Calculated properties

crystal; symmetry; theory; formation enthalpy [eV atom⁻¹]
Cu3Au-type Ni3Pt; -; r2SCAN meta-GGA; -0.09
lanthanum monogermanide; #63; r2SCAN meta-GGA; -0.94
CGa2Ti6; #225; r2SCAN meta-GGA; -0.51
CV3; #63; r2SCAN meta-GGA; -0.40
CSi3Ti5; #193; r2SCAN meta-GGA; -0.87
Ge3Mg2O8; #186; r2SCAN meta-GGA; -2.17
Fe3Pd4; #12; r2SCAN meta-GGA; -0.11
Nd3Ni2Sn7; #65; r2SCAN meta-GGA; -0.61